Simulation summary

Task: estimate the r2SCAN meta-GGA result for a (10-10)-oriented Sr<sub>2</sub>AlRhO<sub>6</sub> surface (P6<sub>3</sub>mc, No. 186).
Answer: E<sub>surf</sub> 0.98 J/m^2

Task: estimate the r2SCAN meta-GGA result for a (131)-oriented Y<sub>2</sub>Sc<sub>4</sub>SiS<sub>5</sub> surface (C2/m, No. 12).
Answer: E<sub>surf</sub> 0.72 J/m^2

Task: estimate the r2SCAN+rVV10 result for the (20-1) surface of InGa3S4 (P21/m).
Answer: E<sub>surf</sub> 0.40 J/m^2

Task: estimate the r2SCAN meta-GGA result for a (102)-oriented KCdP<sub>3</sub> surface (P2<sub>1</sub>2<sub>1</sub>2<sub>1</sub>, No. 19).
Answer: E<sub>surf</sub> 0.39 J/m^2

Q: What does r2SCAN+rVV10 give for a (210)-oriented CuSb<sub>2</sub> surface (Fm-3m, No. 225)?
A: The E<sub>surf</sub> is 0.46 J/m^2.

Q: What does r2SCAN meta-GGA give for a (120)-oriented Ca<sub>3</sub>HfSi<sub>2</sub>O<sub>9</sub> surface (P2<sub>1</sub>/c, No. 14)?
A: The E<sub>surf</sub> is 1.19 J/m^2.

Task: estimate the r2SCAN meta-GGA result for a (001)-oriented Ta<sub>2</sub>VRe<sub>2</sub> surface (I4/mmm, No. 139).
Answer: E<sub>surf</sub> 3.54 J/m^2

Q: What does r2SCAN meta-GGA give for a (11-23)-oriented OsPt<sub>7</sub>BeSi<sub>3</sub> surface (R3m, No. 160)?
A: The E<sub>surf</sub> is 2.06 J/m^2.

Q: What does r2SCAN+rVV10 give for the (210) surface of AlAs7 (P213)?
A: The E<sub>surf</sub> is 0.34 J/m^2.

Task: estimate the r2SCAN meta-GGA result for a (100)-oriented Y<sub>4</sub>InS<sub>3</sub> surface (Pm-3m, No. 221).
Answer: E<sub>surf</sub> 0.66 J/m^2

Task: estimate the r2SCAN+rVV10 result for the (10-1) surface of InAs2Se6 (C2/c).
Answer: E<sub>surf</sub> 0.18 J/m^2

Task: estimate the DFT (PBEsol) result for a (10-11)-oriented BiAsSe<sub>2</sub> surface (R-3m, No. 166) (remark: perhaps lowered by a distortion).
Answer: E<sub>surf</sub> 0.15 J/m^2

Task: estimate the r2SCAN+rVV10 result for the (118) surface of Hf2Si3 (I-4m2).
Answer: E<sub>surf</sub> 2.14 J/m^2

Task: estimate the r2SCAN+rVV10 result for a (201)-oriented BeCd<sub>2</sub>ZnAs<sub>8</sub> surface (P1, No. 1) (remark: may be polar).
Answer: E<sub>surf</sub> 0.67 J/m^2

Task: estimate the r2SCAN meta-GGA result for a (0001)-oriented BaAlGe surface (P6<sub>3</sub>/mmc, No. 194).
Answer: E<sub>surf</sub> 0.81 J/m^2

Task: estimate the r2SCAN+rVV10 result for the (111) surface of RbAsCl6 (F-43m) (remark: may be polar).
Answer: E<sub>surf</sub> 0.18 J/m^2

Task: estimate the r2SCAN meta-GGA result for a (001)-oriented CaIn<sub>5</sub>Pb<sub>2</sub> surface (P4/mmm, No. 123).
Answer: E<sub>surf</sub> 0.30 J/m^2

Q: What does r2SCAN meta-GGA give for a (01-15)-oriented Ra<sub>3</sub>PbO surface (R-3, No. 148)?
A: The E<sub>surf</sub> is 0.15 J/m^2.

Q: What does r2SCAN+rVV10 give for a (01-12)-oriented CoIr<sub>2</sub>SeS<sub>3</sub> surface (R-3m, No. 166) (remark: may be polar)?
A: The E<sub>surf</sub> is 1.20 J/m^2.

Q: What does r2SCAN+rVV10 give for a (101)-oriented RbKNaAlH<sub>2</sub>F<sub>4</sub> surface (P4<sub>2</sub>/mmc, No. 131)?
A: The E<sub>surf</sub> is 0.61 J/m^2.

Q: What does r2SCAN+rVV10 give for a (20-21)-oriented Au<sub>3</sub>Sn<sub>2</sub>Sb surface (P6<sub>3</sub>/mmc, No. 194)?
A: The E<sub>surf</sub> is 0.78 J/m^2.

Q: What does r2SCAN+rVV10 give for a (102)-oriented KCu<sub>2</sub>Se<sub>2</sub> surface (I4/mmm, No. 139)?
A: The E<sub>surf</sub> is 0.47 J/m^2.

Q: What does r2SCAN+rVV10 give for a (150)-oriented In<sub>4</sub>GaN<sub>5</sub> surface (Pna2<sub>1</sub>, No. 33)?
A: The E<sub>surf</sub> is 1.70 J/m^2.

Task: estimate the r2SCAN meta-GGA result for a (210)-oriented W<sub>3</sub>Ge surface (Pm-3n, No. 223).
Answer: E<sub>surf</sub> 2.62 J/m^2